Q: What does TASK give for a silicon vacancy close to the Si(001)/HfSiO$_{4}$ interface (1.8 Å into the Si from interface 1, the upper (001) face of Si against HfSiO4, at a site bonded to 4 Si) (remark: one site in one model; a metastable level in HSE06; a nearby site is lower; a lower state of another sort isn't counted; the defect moves or rebonds away from this site; includes a wider rearrangement of the stack; its rebonding leaves an atom further out short of a bond; not converged with the cell's size; the same calculation in HSE06 missed its lab check)?
A: The 0/-1 trap level above the silicon valence band edge is 0.03 eV.

Task: estimate the DFT-HSE06 result for V_O near the interfaces of a Hf$_{0.5}$Zr$_{0.5}$O$_{2}$/SiO$_{2}$ bilayer on Si(001) (0.9 Å into the amorphous SiO2 from interface 2, the first interface of SiO2 with Hf0.5Zr0.5O2, at a site bonded to 1 Si + 1 Zr) (remark: one site in one model; one charge is only metastable; includes a wider rearrangement of the stack; this method missed its lab check).
Answer: +2/+1 trap level above the silicon valence band edge 3.57 eV, trap depth below the Si conduction band, +2/+1 transition -2.45 eV, thermodynamic charge-state transition energy (+2/+1) measured from the valence band top of amorphous SiO$_{2}$ 7.12 eV, (+2/+1) charge transition level below the CBM of amorphous SiO$_{2}$ 0.35 eV, thermodynamic charge-state transition energy (+2/+1) measured from the valence band top of amorphous Hf$_{0.5}$Zr$_{0.5}$O$_{2}$ 6.68 eV and (+2/+1) charge transition level below the CBM of amorphous Hf$_{0.5}$Zr$_{0.5}$O$_{2}$ -1.37 eV

Q: What does TASK give for a silicon vacancy close to the Si(111)/SiO$_{2}$ interface (1.9 Å into the Si from interface 1, at a site bonded to 4 Si) (remark: one site in one model; a metastable level in HSE06; a nearby site is lower; a lower state of another sort isn't counted; the carrier is trapped on other atoms nearby; the same calculation in HSE06 missed its lab check)?
A: The -1/-2 trap level above the silicon valence band edge is 0.78 eV.

Q: What does DFT-r2SCAN give for interstitial Si near the interface of Si4O5N2 on Si(001) (1.6 Å into the Si from interface 1, bonded to 5 Si at charge +2, bonded to 4 Si at charge -1) (remark: one site in one model; the defect moves or rebonds away from this site; the same calculation in HSE06 missed its lab check)?
A: The +1/0 trap level above the silicon valence band edge is 0.12 eV.

Task: estimate the HISS result for interstitial H near the interface of ZrO2/SiO2 on Si(001) (1.3 Å into the amorphous SiO2 from interface 1, the upper (001) face of Si against SiO2, bonded to 1 O at charge +1, bonded to 1 Si at charge -1) (remark: one site in one model; its rebonding leaves an atom further out short of a bond; not converged with the cell's size; its depth differs with its charge; the same calculation in HSE06 missed its lab check).
Answer: 0/-1 trap level above the silicon valence band edge 0.95 eV

Q: What does DFT-HSE06 give for the V_N + 2H defect close to the Si$_{2}$N$_{2}$O/Si(001) interface (0.2 Å into the Si from interface 1) (remark: one site in one model; one charge is only metastable; the passivant doesn't stay bonded at the defect; the defect moves or rebonds away from this site; this method missed its lab check)?
A: The +3/+1 trap level above the silicon valence band edge is -0.48 eV and the +2/+1 trap level above the silicon valence band edge is -1.01 eV.

Q: What does HISS give for interstitial H near the Si$_{3}$N$_{4}$/Si(111) interface (0.6 Å into the amorphous Si3N4 from interface 1, bonded to 1 N at charge +1, bonded to 1 Si at charge -1) (remark: one site in one model; one charge is only metastable; its depth differs with its charge; the same calculation in HSE06 missed its lab check)?
A: The +1/-1 trap level above the silicon valence band edge is 2.12 eV.

Q: What does HISS give for Hf_Si close to the HfO$_{2}$–Si(001) interface (1.3 Å into the Si from interface 2, the lower (001) face of Si against HfO2, at a site bonded to 4 Si) (remark: one site in one model; a metastable level in HSE06; includes a wider rearrangement of the stack; its depth differs with its charge)?
A: The +1/0 trap level above the silicon valence band edge is 0.19 eV.